DFT results

Task: estimate the r²SCAN with spin–orbit coupling result for holes in AgGa(SO4)2 (C2/m) (remark: The holes are so heavy that they may hop rather than move in bands, which the calculation assumes).
Answer: thermoelectric power (TEP) at 300 K with doping of 1e+18 per cubic centimetre 775 μV/K, thermoelectric power (TEP) at 300 K with doping of 1e+19 per cubic centimetre 577 μV/K, thermoelectric power (TEP) at 300 K with doping of 1e+20 per cubic centimetre 379 μV/K and thermoelectric power (TEP) at 300 K with doping of 1e+21 per cubic centimetre 181 μV/K

Q: What does HSE06 with spin–orbit coupling give for holes in the valence band of SSe₂Y₂ (Cmcm)?
A: The thermoelectric power (TEP) at 300 K with doping of 1e+18 per cubic centimetre is 424 μV/K, the thermoelectric power (TEP) at 300 K with doping of 1e+19 per cubic centimetre is 233 μV/K, the thermoelectric power (TEP) at 300 K with doping of 1e+20 per cubic centimetre is 85 μV/K and the thermoelectric power (TEP) at 300 K with doping of 1e+21 per cubic centimetre is 27 μV/K.

Task: estimate the HSE06 with spin–orbit coupling result for holes in Y2Si3O3N4 (P-421m).
Answer: thermoelectric power (TEP) at 300 K with doping of 1e+18 per cubic centimetre 564 μV/K, thermoelectric power (TEP) at 300 K with doping of 1e+19 per cubic centimetre 367 μV/K, thermoelectric power (TEP) at 300 K with doping of 1e+20 per cubic centimetre 183 μV/K and thermoelectric power (TEP) at 300 K with doping of 1e+21 per cubic centimetre 59 μV/K

Task: estimate the HSE06 with spin–orbit coupling result for electrons in YScTeO6 (P-31c).
Answer: thermoelectric power (TEP) at 300 K with doping of 1e+18 per cubic centimetre -648 μV/K, thermoelectric power (TEP) at 300 K with doping of 1e+19 per cubic centimetre -450 μV/K, thermoelectric power (TEP) at 300 K with doping of 1e+20 per cubic centimetre -256 μV/K and thermoelectric power (TEP) at 300 K with doping of 1e+21 per cubic centimetre -92 μV/K

Task: estimate the HSE06 with spin–orbit coupling result for holes in anti-Ruddlesden–Popper Ba4As2O (I4/mmm).
Answer: thermoelectric power (TEP) at 300 K with doping of 1e+18 per cubic centimetre 395 μV/K, thermoelectric power (TEP) at 300 K with doping of 1e+19 per cubic centimetre 207 μV/K, thermoelectric power (TEP) at 300 K with doping of 1e+20 per cubic centimetre 76 μV/K and thermoelectric power (TEP) at 300 K with doping of 1e+21 per cubic centimetre 55 μV/K

Task: estimate the HSE06 with spin–orbit coupling result for holes in the valence band of AlLiSi (F4̄3m).
Answer: thermoelectric power (TEP) at 300 K with doping of 1e+18 per cubic centimetre 497 μV/K, thermoelectric power (TEP) at 300 K with doping of 1e+19 per cubic centimetre 302 μV/K, thermoelectric power (TEP) at 300 K with doping of 1e+20 per cubic centimetre 127 μV/K and thermoelectric power (TEP) at 300 K with doping of 1e+21 per cubic centimetre 30 μV/K

Q: What does HSE06 with spin–orbit coupling give for n-type carriers in F₆OSr₄ (P4₂/nmc)?
A: The thermoelectric power (TEP) at 300 K with doping of 1e+18 per cubic centimetre is -416 μV/K, the thermoelectric power (TEP) at 300 K with doping of 1e+19 per cubic centimetre is -224 μV/K and the thermoelectric power (TEP) at 300 K with doping of 1e+20 per cubic centimetre is -74 μV/K.

Task: estimate the r²SCAN with spin–orbit coupling result for holes in the valence band of Bi₂Ca₂O₂S₃ (C2/m).
Answer: thermoelectric power (TEP) at 300 K with doping of 1e+18 per cubic centimetre 493 μV/K, thermoelectric power (TEP) at 300 K with doping of 1e+19 per cubic centimetre 297 μV/K, thermoelectric power (TEP) at 300 K with doping of 1e+20 per cubic centimetre 123 μV/K and thermoelectric power (TEP) at 300 K with doping of 1e+21 per cubic centimetre 45 μV/K